Calculated properties

pristine iridium (111) substrate, N atom (bonded to 2 C and Ta, and to Ir of the surface; one of 2 alike) of intact adsorbed Ta(NtBu)(NEt2)3, adsorbed at an areal density of 0.63/nm² by RPBE ΔSCF on r²SCAN+rVV10 geometries (remark: not checked against measurements) -> core-level N 1s binding-energy shift (relative to N bonded to 2 C and Ta in gaseous Ta(NtBu)(NEt2)3, after adding the adsorbate-free surface's work function) 0.67 eV
hydroxylated wurtzite ZnO(10-10), with 3.0 terminal OH, 3.0 bridging OH and 3.0 H2O per nm², N atom (in C8H25HfN4; bonded to H, 2 C and Hf; donating an H bond to O) of reacted Hf(NMe2)4 (turned into C8H25HfN4 (with H from the slab, on O)), coverage 0.75 per nm² by HSE06 ΔSCF on r²SCAN+rVV10 geometries (remark: not checked against measurements; other products may be lower) -> core-level N 1s binding-energy shift (relative to N bonded to 2 C and Hf in gaseous Hf(NMe2)4) 1.26 eV
OH-terminated α-cristobalite SiO2(101) bearing 4.9 single Si–OH groups per square nanometer, N atom (in C4H13N2O3Si; bonded to 2 C and Si) of the adsorbed product of the step O-SiH(NMe2)2* + O3 → O-Si(NMe2)2(OOOH)* (earlier: SiH(NMe2)3 binds at O-H and loses NMe2 as HNMe2), adsorbed at an areal density of 0.61/nm² by r²SCAN ΔSCF on r²SCAN+rVV10 geometries (remark: not checked against measurements; the product may have lower forms) -> core-level N 1s binding-energy shift (relative to N bonded to 2 C and Si in gaseous SiH(NMe2)3) 0.56 eV, initial-state part of the N 1s shift (relative to N bonded to 2 C and Si in gaseous SiH(NMe2)3) 1.06 eV, final-state (screening) part of the N 1s shift (relative to N bonded to 2 C and Si in gaseous SiH(NMe2)3) -0.50 eV
OH-terminated amorphous InGaZnO4 (6.9 OH nm⁻²), N atom (in C3H10NOSn; bonded to 2 C and Sn, and to Ga of the surface) of the adsorbed product of the step O-SnMe(NMe2)2* + H2O → O-SnMe(NMe2)(OH)* + HNMe2 (earlier: SnMe(NMe2)3 binds at O-H and loses NMe2 as HNMe2), adsorbed at an areal density of 0.86/nm² by r²SCAN ΔSCF on r²SCAN+rVV10 geometries (remark: not checked against measurements; one small patch, and a learned potential made the glass; the surface is metastable, as it has a lower form; the product may have lower forms) -> core-level N 1s binding-energy shift (relative to N bonded to 2 C and Sn in gaseous SnMe(NMe2)3) 0.70 eV, initial-state part of the N 1s shift (relative to N bonded to 2 C and Sn in gaseous SnMe(NMe2)3) 1.73 eV, final-state (screening) part of the N 1s shift (relative to N bonded to 2 C and Sn in gaseous SnMe(NMe2)3) -1.03 eV